{"formula": "tetragonal Mg2HgZnS4", "sg": "I-42m", "case": "(100)-oriented surface, 14.2 Å film", "xc": "HISS+SOC", "CBM depth below vacuum [eV]": 3.60}
{"formula": "K2CdSnS4", "sg": "C2", "case": "(100) surface, 14.2 Å film", "experimental value": "bulk K2CdSnS4 (monoclinic): band gap = 2.2 eV", "xc": "HISS", "computed band gap [eV]": 3.38}